{"compound": "Hf5Si3/SiGe(100) metal-semiconductor junction", "method": "r2SCAN with HSE06 band edges", "n-type Schottky barrier [eV]": 0.585, "p-type Schottky barrier [eV]": 0.449}
{"compound": "In(101)/CaZrO3(001)", "method": "r2SCAN+rVV10 with HSE06 band edges", "n-type Schottky barrier [eV]": 1.61}
{"compound": "K/ZnS(110) metal-semiconductor junction", "method": "r2SCAN with HSE06 band edges", "remark": "this method failed a lab check: a barrier's change between two contacts on one III–V crystal; this method failed a lab check: a barrier's change between two nitrides or other such compounds on Si or Ge", "n-type Schottky barrier [eV]": 0.0438, "p-type Schottky barrier [eV]": 3.31}
{"compound": "cubic Ni(100) on tetragonal ZnP2(001)", "method": "r2SCAN+rVV10 with HSE06 band edges", "remark": "this method failed a lab check: a barrier's change between two metals on one substrate", "n-type Schottky barrier [eV]": 0.914, "p-type Schottky barrier [eV]": 1.21}